Simulation summary

Within PBEsol, C-site B (B_C) (next to 1 Hf and 3 Mo) in Hf2MoSiC4 (space group P3m1) (1 in 16) is found to have an a-axis lattice constant of 3.332 angstrom, a lattice constant c of 11.28 angstrom, a mean distance between the dopant and its 4 nearest neighbours of 2.162 angstrom and a relative variation of the volume per atom of 0.796 %.